Simulation summary

Formula & Space group & System & Theory & Result \\
\hline
gadolinia & - & film with its surfaces parallel to the (11$\bar{2}$0) planes, ca. 7 Å thick, outermost gadolinium exchanged for gallium & PBEsol & theoretical band gap 1.57 eV \\
ScRuIn & P$\bar{6}$2m & (10$\bar{1}$0) surface, 17.5 Å thick layer & LDA & density of states within about 0.2 eV of the Fermi level 0.687 states/eV per atom \\
UH2O4 & Cmce & - & HSE06 & theoretical widest gap near the Fermi level 3.932 eV; theoretical gap between filled and empty levels 3.932 eV \\
Ba$_2$TbSbO$_6$ & Fm$\bar{3}$m & (1 1 0) surface, 8.9 Å thick layer & HSE06 & largest spin moment on one atom 5.874 μB \\